First-principles data

Formula; Symmetry; System; Method; Remark; Result
Mo2Ru3Ir2Rh; Amm2; -; DFT (PBEsol); -; calculated energy band gap 0.0 eV
calcium oxide (CaO2); Immm, orthorhombic; at 2.5 GPa; HSE06 hybrid DFT; -; calculated energy band gap 4.1 eV
NbTi2SiC4; P3m1, trigonal; -; DFT (PBEsol); -; "mean density of states in a window of roughly ±0.2 eV centred on E_F 0.452 states/eV per atom; polycrystalline shear modulus in the Voigt-Reuss-Hill approximation 64.89 GPa; modulus of elasticity (Hill average) 174.3 GPa; elastic modulus C11 292.3 GPa; elastic modulus C12 133.0 GPa; elastic modulus C13 126.3 GPa"
La2Ga2O2Se3S; Pmc21, orthorhombic; -; SevenNet-0 (machine-learned potential); -; volume per atom 20 A^3/atom
intermetallic VRhZn; P4/nmm, tetragonal; -2% isotropic strain within the (001) plane; HSE06 hybrid DFT; -; lowest zone-center optical phonon frequency (negative if imaginary) 89.21 cm^-1
hafnium oxide (HfO2); P42/nmc, tetragonal; [001], [110] shear strain component = +3.6%; PET-MAD-S 1.6 (machine-learned potential); -; "strain-induced change in total energy 0.822 meV per atom; shear stress τ 0.645 GPa"
intermetallic K4CdBi2; R-3m, rhombohedral; -; r2SCAN meta-GGA; -; E_form -0.5 eV per atom
intermetallic CoCu4In; F-43m, cubic; -; DFT (PBEsol); not the ground state; E_form 0.2 eV per atom
Be4SO3; P-43m, cubic; -; AM05; -; bulk elastic modulus 164 GPa
ordered InAs0.8Sb0.2; R3m, rhombohedral; -; r2SCAN meta-GGA; -; E_form -0.3 eV per atom
Rb6Au2IBr3; C2; -; HSE06 hybrid DFT; doubtful: it includes the strain energy of another functional's geometry; E_form -1.3 eV per atom
copper silver chloride (Cu3AgCl4); I-42m, tetragonal; -; HISS; -; volume per atom 22 A^3/atom
Sr3Ti2GeO9; P-3m1, trigonal; keeping the Sr3Ti2SnO9 lattice; HSE06 hybrid DFT; -; "⟨d_NN⟩ 2.124 Å; avg. NN distance at the Ge site (6 neighbors) 1.942 Å"
GaAl3AsSb3; Amm2, orthorhombic; -; PET-OMAD-S (machine-learned potential); -; "polycrystalline shear modulus in the Voigt-Reuss-Hill approximation 29.69 GPa; modulus of elasticity (Hill average) 74.80 GPa; VRH Poisson's ratio 0.260; empirical-model Hv 4.483 GPa; polycrystalline longitudinal sound velocity 4.527 km s⁻¹; transverse sound velocity v_t of the polycrystalline aggregate 2.579 km s⁻¹"
wurtz-stannite Ag2CdSiS4; -; -2.4% isotropic strain within the (010) plane; DFT (PBEsol); -; lowest zone-center optical phonon frequency (negative if imaginary) 29.75 cm^-1
LaRhAsF; P4/nmm, tetragonal; -; DFT (PBEsol); -; "mean density of states in a window of roughly ±0.2 eV centred on E_F 0.431 states/eV per atom; polycrystalline shear modulus in the Voigt-Reuss-Hill approximation 65.76 GPa; modulus of elasticity (Hill average) 167.4 GPa; elastic modulus C11 209.2 GPa; elastic modulus C12 95.60 GPa; elastic modulus C13 87.97 GPa"
potassium calcium magnesium arsenide (K2CaMgAs2); P-4m2, tetragonal; -; DFT (PBEsol); doubtful; "direction-averaged optical dielectric constant 6.517; orientationally averaged refractive index in the long-wavelength limit 2.553"
PbSi4C5; I-4, tetragonal; -; HSE06 hybrid DFT; -; calculated energy band gap 2.8 eV
RuSi4P4; P1, triclinic; -; r2SCAN meta-GGA; without LO-TO splitting; maximum zone-center phonon frequency (no LO-TO splitting) 524 cm^-1
sodium scandium copper chloride (NaScCu2Cl6); R-3, rhombohedral; -; r2SCAN meta-GGA; -; volume per atom 23 A^3/atom
BiSO; I4/mmm, tetragonal; -; SevenNet-0 (machine-learned potential); -; E_form -0.8 eV per atom
Ga2AlSbAs2; Cm; -; r2SCAN meta-GGA; -; calculated energy band gap 1.0 eV
ordered Ta0.5Nb0.5Mo5; C2/m, monoclinic; -; MS-B86bl; doubtful: it includes the strain energy of another functional's geometry; ΔH_mix relative to NbMo5 (Cmmm) and TaMo5 (Cmmm) 0.077 meV per atom
strontium niobium oxide (SrNbO2); C2/m, monoclinic; keeping the SrVO2 lattice; vdW-DF-C09; -; calculated energy band gap 0.0 eV
CaSiF6; Fm-3m, cubic; -; AM05; -; effective mass of electrons 0.62 m₀
Cd2OS; Cm, monoclinic; -; GW (G0W0 from r2SCAN); -; calculated energy band gap 1.1 eV
ordered Na0.25Li0.75H; Pm-3m, cubic; -; r2SCAN meta-GGA; -; ΔH_mix relative to LiH (Fm-3m) and NaH (Fm-3m) 51.90 meV per atom
manganese cadmium oxide (MnCd3O4); Pmmm, orthorhombic; -; MS-PBEl; -; "mean density of states in a window of roughly ±0.4 eV centred on E_F 0.095 states/eV per atom; maximum site-projected spin moment 4.469 μB"
Y2Ag2Se3S; Cm, monoclinic; at 6 GPa; WC; -; calculated smallest direct gap 1.386 eV
CdMg2S2Se; R3m, rhombohedral; -; DFT (PBEsol); -; effective mass of electrons 0.18 m₀
Nb2Mo2Se5Te3; P3m1, trigonal; -; mTASK; -; magnetic moment per atom 0.2 μB per atom
Sr2CdSn3; Cm; -; rev-vdW-DF2; -; mean density of states in a window of roughly ±0.2 eV centred on E_F 0.392 states/eV per atom